amorphous phase of In-Ga-Zn-O with 4:2:3 cation stoichiometry, Ga atom (with a share of the trapped electrons; neighbours O at 1.84, 1.91 and 2.11 Å; nearest metal Zn at 2.46 Å; 1.49 Å from the defect) at an O vacancy with one H 2.2 Å away (charge -1; as H on metal; the missing O was bonded to 1 In, 1 Ga and 2 Zn; the metals nearest to the vacant site are Zn at 1.4 Å, Ga at 1.5 Å, Zn at 2.0 Å, In at 2.4 Å and Zn at 3.4 Å); HSE06 on r²SCAN geometries (remark: such values missed their lab check; a learned potential made the glass; it may ionize in a larger cell; metals trap two of the electrons, and in HSE06 such forms are almost never as stable as charge +1); ⁷¹Ga QCC (C_Q): 34.3 MHz; electric-field-gradient (EFG) asymmetry η: 0.88
single Ta atom adsorbed on W(211); transition-state theory on RPBE with PBEsol's prefactor (remark: the same calculation in r2SCAN+rVV10 missed its lab check on barriers); rate constant k_hop(25 °C) per path, easiest direction: 5.3 s⁻¹; rate constant k_hop(100 °C) per path, easiest direction: 1100 s⁻¹; rate constant k_hop(250 °C) per path, easiest direction: 500000 s⁻¹; rate constant k_hop(400 °C) per path, easiest direction: 1.5e+07 s⁻¹
ZrO2 (polar orthorhombic Pca2₁) doped with Sc on 12.5% of the cation sublattice and charge-balanced by vacancies on 3.12% of O sites, ε_xx = ε_yy = 0% referred to the polar phase's (111) plane, this phase's own lowest-energy orientation, one SQS realization, Zr28Sc4O62; r²SCAN+rVV10 (remark: not checked against measurements; the best-oriented polar phase is strongly distorted); pseudocubic short-axis length: 5.065 Å; intermediate pseudocubic lattice parameter: 5.107 Å; maximum pseudocubic lattice parameter: 5.233 Å
bare InP(110), etch step (*P)2(*PBr)InBr → the surface without it + InBr(g) (InBr leaving; once the site has reacted with 1 Br2), 1.47 nm² cell; rev-vdW-DF2//r²SCAN+rVV10 (remark: not checked against measurements); ΔE_r for forming the separated products: 2.10 eV
zincblende SiGe, Hg(Si), an ordered alloy, charge 0, spin 1, about C3v symmetry, nucleus: Hg with 4 Ge at 2.49 to 2.59 Å, part of the defect, 2.59 Å from the atom with the most spin; DD-PBE0 on HSE06 geometries (remark: the ground state is unsure; the isotropic part lacks core polarization); ¹⁹⁹Hg isotropic hyperfine coupling constant A_iso: -258 MHz; anisotropic ¹⁹⁹Hg hyperfine constant b (A∥ = a + 2b): -57.7 MHz
amorphous phase of In-Ga-Zn-O with 1:1:2 cation stoichiometry, O atom (bonded to 2 Ga and 1 Zn; 2.54 Å from the defect) at interstitial H (charge -1; as H on metal; nearest metals Ga at 1.7 Å, In at 1.9 Å, Zn at 2.8 Å, Zn at 2.9 Å and Zn at 3.2 Å); LAK on r²SCAN geometries (remark: such values missed their lab check; a learned potential made the glass; usually not the lowest form at this charge); ¹⁷O NMR quadrupolar coupling parameter C_Q: 4.72 MHz
substrate-free HfO2 film 6 cation layers thick, cut parallel to the (-111) plane of the monoclinic P21/c crystal, clean surfaces, 2 Nd substituting for Hf and 1 O vacancy per 44 Å² cell, dopants in the subsurface (second) cation layer; r²SCAN on r²SCAN+rVV10 geometries (remark: the same calculation in r2SCAN+rVV10 missed its lab check; includes a move of the O vacancy to the surface); Nd segregation energy relative to the central layer of the film, negative for favorable segregation: -0.419 eV per Nd
HCHO* dissociation to HCO* and H* on the PhEt-covered Mo(110) surface (1.7 PhEt/nm²), 1.75 nm² cell, PhEt: ethylbenzene; harmonic transition-state theory on rev-vdW-DF2 (remark: this method missed its lab check on clean surfaces' barriers; the search may have missed a lower arrangement of the layer; any barrier to entering the layer is left out); log10 of the reactive sticking probability at 300 °C, assuming no blocking by the layer: 0.0
InGaZnO4 in P2/m, (Li(Zn)–Si(Ga)) defect complex, no cation disorder, net spin moment per supercell 1 μB in charge state +1 and 0 μB in charge state 0; HISS (remark: from an extrapolated curve; such barriers missed their lab check, and real ones can be far lower); ΔE_b for e⁻ capture (Marcus), initial charge state +1: 0.34 eV; classical hole capture barrier at charge 0 from the configuration coordinate diagram: 0.08 eV; non-radiative hole-capture barrier by Marcus theory, starting from charge state 0: 0.06 eV
hydroxylated m-HfO2(-111) slab with 2.3 singly coordinated and 2.3 bridge-bonded OH groups per nm² of surface, C atom (in C8H10O2Ru; bonded to 2 H, C and Ru; one of 2 alike) of the adsorbed product of the step Ru(dmbd)(CO)3 → Ru(dmbd)(CO)2* + CO (dmbd = 2,3-dimethylbutadiene), at a coverage of 0.76/nm²; PBEsol ΔSCF on r²SCAN+rVV10 geometries (remark: not checked against measurements; the product may have lower forms); core-level C 1s binding-energy shift (relative to C bonded to 2 H, C and Ru in gaseous Ru(dmbd)(CO)3): -1.24 eV
in-plane Mg diffusion along the coincidence interface between Rh(111) and Si-terminated 3C-SiC(111), near-coincidence 4:3 cell, rotated through 30°, SiC layer under 0.7% and 0.7% in-plane strain; RPBE (remark: the same calculation in r2SCAN missed its lab check; an idealized interface); segregation energy referenced to the solute's lowest-energy site in bulk Rh (negative values favor segregation): -0.28 eV
CNH* → CN* + H* elementary reaction on Si-terminated IrSi ((011) facet, axes b < a < c) with an Si precoverage of 15.3 per nm², periodic surface cell of 1.57 square nanometres; harmonic transition-state theory on r²SCAN+rVV10//rev-vdW-DF2 (remark: the same calculation in rev-vdW-DF2 missed its lab check on clean surfaces' barriers; the surface itself rearranges; an adsorbed state may be short-lived; the barrier may be far too high, as the path may not begin at the reactant's lowest pose; the layer is metastable); log10(k_1/s⁻¹), forward step, T = 200 °C: 2.7; log10(k_1/s⁻¹), forward step, T = 300 °C: 4.7; log10(k_1/s⁻¹), forward step, T = 400 °C: 6.2
sapphire (Al2O3), (F(O)–Zr(Al)) defect complex, charge +1, spin 1/2, about C1 symmetry, nucleus: O with 3 Al at 1.84 to 1.95 Å and 1 Zr at 2.08 Å, 2.08 Å from the atom with the most spin; HSE06; principal component of A(¹⁷O) with the smallest absolute value: 4.15 MHz; ¹⁷O A-tensor eigenvalue of intermediate magnitude: 4.62 MHz; ¹⁷O principal hyperfine coupling constant (largest in magnitude): -8.87 MHz; A_iso^core(¹⁷O): 2.23 MHz
Ge(111), with one H on each top Ge atom, etch step (*Ge)GeHF2 + HF(g) → *GeH + GeHF3(g) (HF breaking the last Ge-Ge back bond), 1.25 nm² cell; r²SCAN+rVV10; Ge-F distance at the transition state (a bond that the reaction forms): 2.00 Å; Ge-H distance at the transition state (a bond that the reaction forms): 1.79 Å; scissile F–H bond length in the transition structure: 1.34 Å; TS bond distance of the Ge–Ge bond cleaved in the reaction: 2.77 Å; lower limit of the transition-state imaginary vibrational frequency: 967 cm^-1
hydroxylated monoclinic ZrO2(001), with 7.5 bridging OH per nm², after replacing 3.7 OH per nm² by Br, 1.07 nm² cell; r²SCAN+rVV10; shift of the vacuum level from the unmodified surface, relative to the potential deep in the slab: 0.93 eV
amorphous In-Ga-Zn oxide (In:Ga:Zn = 2:1:3), Ga atom (with a share of the trapped electrons; neighbours O at 1.87, 1.88 and 1.91 Å; nearest metal In at 2.58 Å; 2.49 Å from the defect) at interstitial H (charge -1; as a hydroxyl; nearest metals Zn at 2.4 Å, Ga at 2.5 Å, Ga at 2.5 Å, Ga at 2.6 Å and Zn at 3.3 Å); r2SCAN (remark: not checked against measurements; a learned potential made the glass; metals trap two of the electrons, and in HSE06 such forms are almost never as stable as charge +1; includes a lasting rearrangement of the glass; without the cell's charged background, about 0.2 eV higher per unit of positive charge; with the core hole its sign may differ); ΔE_B(Ga 1s, initial state) with respect to the pristine-film Ga average: 0.11 eV; initial-state Ga 1s core-level shift (CLS) from the same atom's binding energy in the pristine structure: 0.26 eV
amorphous HfO2 film on a monolayer of WS2, W atom (bonded to 5 S at 2.37 to 2.41 Å; 2.4 Å from the defect's centre; 3.0 Å into the monolayer WS2 from the other interface) at an S vacancy (charge -1; spin moment 1 μB; 1.5 Å into the monolayer WS2 from the interface) in a stack; PBEsol ΔSCF on HSE06+D3(BJ) geometries (remark: atoms' shifts narrowly missed their lab check; one small model of the interface); initial-state W 4f binding energy shift relative to the same atom in the defect-free structure: -0.73 eV; final-state relaxation contribution to the W 4f BE shift vs. the same atom with no defect: -0.07 eV
5-fold site on the ScF3(100) surface, reaction Sc* + 3 F* + 3 NH3(g) → Sc vacancy + Sc(NH2)3(g) + 3 HF(g) at a top Sc atom (originally bonded to 5 F), in-plane supercell area: 1.62 nm2; rev-vdW-DF2//r²SCAN+rVV10 (remark: r2SCAN+rVV10 missed its lab check on which materials etch; includes a rearrangement of the surface; the vacancy's form may be peculiar to r2SCAN+rVV10); overall reaction energy per atom removed: 9.10 eV
Hf0.5Zr0.5O2 (polar orthorhombic Pca2₁) doped with Li on 6.25% of the cation sublattice and charge-balanced by vacancies on 4.69% of O sites, stress-free, single Hf15Zr15Li2O61 special quasirandom structure, collective polarization reversal through the Pbcm intermediate with oxygen crossing the cation planes; PBEsol (remark: the same calculation in r2SCAN+rVV10 missed its lab check; the polar phase is strongly distorted; real films switch at far lower fields); forward intrinsic coercive field (maximum-slope estimate from the switching path): 21.1 MV/cm; intrinsic E_c from the steepest slope of the path (backward): 15.7 MV/cm
otherwise H-capped (2×2) GaN(0001) bearing adatoms of nitrogen, reaction OH* + H* → H2O(g) (recombinative desorption) at an adatom and the nearest rest atom (N-H and Ga-OH), 1.05 nm² simulation cell; HSE06-D3(BJ)//r²SCAN+rVV10 (remark: r2SCAN+rVV10 missed its lab check on barriers; other bonds change too; the saddle may be that of another motion); E_a,rev (from adsorbed products): 2.66 eV; energetic span δE, max(E_j − E_i) with state j after state i, desorption included: 3.57 eV
rutile SnO2 in P42/mnm, Bi on Sn's site, net spin 1 μB at charge 0 and 0 μB at charge -1; r2SCAN (remark: such values missed their lab check); reorganisation energy λ for q = 0, starting at the q = -1 equilibrium geometry: 0.66 eV; electron–phonon coupling strength (Huang–Rhys factor) in charge state 0, from the geometry of charge state -1: 12; effective mode energy in charge state 0, one-dimensional 0/-1 configuration coordinate: 47 meV; reorganisation energy λ for q = -1, starting at the q = 0 equilibrium geometry: 0.58 eV; electron–phonon coupling strength (Huang–Rhys factor) in charge state -1, from the geometry of charge state 0: 10; effective mode energy in charge state -1, one-dimensional 0/-1 configuration coordinate: 45 meV
Ge4SeS3 in P-1, P(Se), alloy with ordered site occupancies; r²SCAN+rVV10 with HSE06 band edges (remark: may be too deep; only probably shallow; this method missed its lab check); (0/−1) level relative to the valence band maximum: 0.04 eV; (0/−1) level's depth below the conduction band minimum: 1.57 eV
NbC in Fm-3m, vacancy-mediated cadmium diffusion, occupying the Nb lattice site, associated with a missing Nb atom; r2SCAN; Bader charge on Cd at the saddle point: 0.57 e; transition-state cadmium magnetic moment: 0 μB; relaxation volume ΔV_rel at the transition state: 2.1 Å^3; shortest Cd–C separation in the transition-state geometry: 2.34 Å; shortest Cd–Nb separation in the transition-state geometry: 2.96 Å
Al2O3-covered Si(001), O atom (bonded to 3 Al at 1.87 to 1.90 Å; 5.0 Å from the defect's centre; 4.5 Å into the amorphous Al2O3 from the other interface) at an O vacancy (charge +2; 6.7 Å into the amorphous Al2O3 from the interface) in a stack; HSE06 (remark: one small model of the interface; includes a wider rearrangement of the stack; atoms move off their sites); net charge on O from ground-state IAO population analysis: -0.88 e